DFT results

In3GaTe4 [I422], +4.5% biaxial strain in the (001) plane by DFT-PBE → a 8.832 Å, c lattice constant 7.038 Å, crystallographic density D_x 5.593 g/cc, average nearest-neighbor distance 3.020 Å, min. In–1NN distance 2.854 Å, longest In bond length in the first coordination shell 3.690 Å
Tb4IrNi6Ge6 [Im-3m] by DFT-PBE → a 8.212 Å
3R graphite (carbon) by rev-vdW-DF2 → a 2.466 Å, c lattice constant 9.975 Å, crystallographic density D_x 2.279 g/cc, average nearest-neighbor distance 1.424 Å, min. C–1NN distance 1.424 Å, longest C bond length in the first coordination shell 1.424 Å; vs experimental value: a = 2.461, c = 10.064 Å (graphite β, rhombohedral, 298 K); C (lonsdaleite (hexagonal diamond), P63/mmc): density 3.51 g/cm³ (calculated density)
Ag3CuCo2Sn2 [Amm2], -3% uniaxial strain along [100] by DFT-PBEsol → a 4.368 Å, b 5.958 Å, c lattice constant 9.481 Å, crystallographic density D_x 9.993 g/cc, average nearest-neighbor distance 2.667 Å, min. Co–1NN distance 2.629 Å
monoclinic V3CoP4O16 [Pm, #6] by PBE+U → a 4.900 Å, b 5.870 Å, c lattice constant 10.01 Å, lattice angle β of the conventional cell 90.80 deg
tetragonal Fe2CoNi [P4/mmm, #123] by DFT-PBEsol → a 2.480 Å, c lattice constant 21.03 Å, crystallographic density D_x 8.828 g/cc, average nearest-neighbor distance 2.475 Å
monoclinic HfVO4 [P2_1, #4], +3% (010) biaxial strain by DFT-PBE → a 5.763 Å, b 4.603 Å, c lattice constant 5.802 Å, crystallographic density D_x 6.911 g/cc, average nearest-neighbor distance 1.912 Å, min. V–1NN distance 1.782 Å
monoclinic ordered WS0.75Se1.25 [Cm, #8], +1.5% [010] uniaxial strain by PBE+D3(BJ) → a 25.65 Å, b 3.279 Å, c lattice constant 5.573 Å, crystallographic density D_x 8.889 g/cc, average nearest-neighbor distance 2.458 Å, min. Se–1NN distance 2.523 Å